First-principles data

Measurements on TlCuTe2 (phase not stated) find a formation enthalpy of -72.6 kJ/mol (298 K, EMF).
Q: What does r²SCAN+rVV10 give for chalcopyrite TlCuTe2?
A: The formation enthalpy is -0.14 eV atom⁻¹.

Q: What does G0W0 from r²SCAN give for LuSBr (Pmmn, #59)?
A: The smallest direct quasiparticle gap from G0W0 on top of r2SCAN is 4.61 eV and the r2SCAN-based G0W0 direct–fundamental gap difference is 0.00 eV.

Q: What does HSE give for the cadmium aluminum chloride CdAlCl4 (P-3, #147)?
A: The theoretical Eg^dir is 4.06 eV.

Q: What does r²SCAN give for the lutetium manganese telluride LuMn2Te5 (P4/nmm, #129)?
A: The calculated density is 6.16 g/cm³, the energy relative to the most stable decomposition products is 34 meV per atom, the cohesive energy is 3.52 eV atom⁻¹ and the DOS at EF is 0.10 per eV per atom.

Experiment gives Pd5AlI2 (I4/mmm) a density of 8.405 g/cm³ (single crystal, X-ray density, X-ray diffraction).
Task: estimate the GGA-PBE result for the palladium aluminum iodide Pd5AlI2 (I4/mmm, #139).
Answer: calculated density 7.57 g/cm³, energy relative to the most stable decomposition products 6 meV per atom, cohesive energy 3.50 eV atom⁻¹ and DOS at EF 0.29 per eV per atom

Task: estimate the r²SCAN result for the Mn-Ni-Be compound MnNi2Be (P4/mmm, #123).
Answer: calculated density 7.35 g/cm³, cohesive energy 4.45 eV atom⁻¹ and DOS at EF 0.266 per eV per atom

Task: estimate the r²SCAN+rVV10 result for Ca2Eu2Sb2O (I4/mmm, #139).
Answer: calculated density 5.78 g/cm³, energy relative to the most stable decomposition products -33 meV per atom, cohesive energy 4.42 eV atom⁻¹ and DOS at EF 0.07 per eV per atom

Q: What does r²SCANh give for Li3SbS4 (I-42m)?
A: The theoretical Eg^dir is 3.40 eV and the calculated density is 2.59 g/cm³.

Q: What does r²SCAN+rVV10 give for cesium silver bismuth iodide (I4/m, #87)?
A: The V/N is 42.8 A^3/atom.

Task: estimate the PBEsol+DMFT at 600 K with a fixed double counting result for the Ca-Mn-Al compound Ca2Mn5Al3 (I4/mmm, #139) (double counting: fixed, kelvin: 600).
Answer: percentage of magnetic-ion-derived states at the poorer edge of the DMFT gap Eg, reported as 0 if Eg is zero or set by a wide band 0.0 %

Task: estimate the DD-r²SCANH result for magnesium tetraphosphide (P2_1/c, #14).
Answer: excess of the smallest direct bandgap over the fundamental bandgap at the DD-r2SCANH level 0.13 eV

Task: estimate the r²SCAN result for the cerium thorium oxide CeTh3O8 (I4/mmm, #139).
Answer: net spin moment 0.00 Bohr magnetons per atom